Computed values

compound & symmetry & theory & result \\
\hline
Cd2PCl & I-42d & r2SCAN+rVV10 shifted to the HSE06 gap & refractive index at 589 nm (E ⊥ c) 2.68; index of refraction for c-polarized light (589 nm) 2.78 \\
Lu2WO6 & P212121 & r2SCAN shifted to the HSE06 gap & refractive index n along [100] at λ = 589 nm 2.19; refractive index at 589 nm for light polarized along b 2.15; index of refraction for c-polarized light (589 nm) 2.15 \\
RbLiNpCl6 & P-31c & r2SCAN+rVV10 shifted to the HSE06 gap & refractive index at 589 nm (E ⊥ c) 1.68; index of refraction for c-polarized light (589 nm) 1.67 \\
InAlF4 & C2/m & r2SCAN+rVV10 shifted to the HSE06 gap & refractive index at 589 nm in a direction 24° from the a axis 1.68; refractive index (589 nm, 17° from c) 1.80; refractive index at 589 nm for light polarized along b 2.40 \\
K3Er2YS6 & C2/m & r2SCAN+rVV10 shifted to the HSE06 gap & index of refraction at 589 nm for light polarized perpendicular to the ab-plane 2.16; refractive index n along [100] at λ = 589 nm 2.28; refractive index at 589 nm for light polarized along b 2.28 \\
C12H12ClFN2O3 & P-1 & r2SCAN+rVV10 shifted to the HSE06 gap & refractive index at 589 nm in a direction 43° from the a axis 1.51; refractive index (589 nm, 14° from c) 1.81; refractive index at 589 nm in a direction 49° from the a axis 2.46 \\
Sr6AsP2N & P21/c & r2SCAN+rVV10 shifted to the HSE06 gap & refractive index at 589 nm nearly parallel to a* 3.07; refractive index (589 nm, 3° from c) 3.27; refractive index at 589 nm for light polarized along b 3.41 \\
KYO2 & R-3m & r2SCAN shifted to the HSE06 gap & refractive index at 589 nm (E ⊥ c) 1.85; index of refraction for c-polarized light (589 nm) 1.78 \\
ZnCoMnF6 & P-31c & r2SCAN+U shifted to the HSE06 gap & refractive index at 589 nm (E ⊥ c) 1.55; index of refraction for c-polarized light (589 nm) 1.52 \\
Li2PbCdBr6 & R3 & r2SCAN shifted to the HSE06 gap+SOC & refractive index at 589 nm (E ⊥ c) 2.17; index of refraction for c-polarized light (589 nm) 2.13 \\
Na2AgPtO4 & P2/m & r2SCAN shifted to the HSE06 gap & n (λ = 589 nm, E at 18° to b) 2.05; refractive index (589 nm, 28° from c) 2.23; refractive index at 589 nm in a direction 8° from the a axis 1.80 \\
Rb2MnCrS4 & Fddd & r2SCAN+rVV10 shifted to the HSE06 gap & refractive index n along [100] at λ = 589 nm 2.60; refractive index at 589 nm for light polarized along b 2.31; index of refraction for c-polarized light (589 nm) 2.21 \\
Na2TlPuBr6 & R3 & r2SCAN+rVV10 shifted to the HSE06 gap & refractive index at 589 nm (E ⊥ c) 1.80; index of refraction for c-polarized light (589 nm) 1.79 \\
CaPb3Cl4F4 & P4mm & r2SCAN shifted to the HSE06 gap+SOC & refractive index at 589 nm (E ⊥ c) 2.12; index of refraction for c-polarized light (589 nm) 2.02 \\
CaFeV(P2O7)2 & P1 & r2SCAN+U shifted to the HSE06 gap & principal refractive index at 589 nm approximately along b* 1.69; refractive index (589 nm, 23° from c) 1.71; refractive index at 589 nm in a direction 22° from the a axis 1.74 \\
MgMn4Ta4Nb4O24 & P2 & r2SCAN+U shifted to the HSE06 gap & refractive index at 589 nm in a direction 40° from the a axis 1.62; refractive index (589 nm, 41° from c) 2.16; refractive index at 589 nm for light polarized along b 2.16 \\